With PBEsol on HSE06 geometries, we obtain for interstitial Co in hexagonal gallium nitride (charge +2, spin 3/2, about C3v symmetry, nucleus: Ga with 4 N at 1.93 to 2.00 Å, 4.04 Å from the atom with the most spin, mean of 3 alike) (remark: the isotropic part lacks core polarization) a Fermi contact term for ⁶⁹Ga of 8.63 MHz and an anisotropic part (A∥ − a_iso)/2 of the ⁶⁹Ga hyperfine interaction of 1.29 MHz.